First-principles data

GeNbSi5Ti2 in C2 / DFT-r2SCAN / average of the 10 shortest interatomic distances from the Nb site 2.707 Å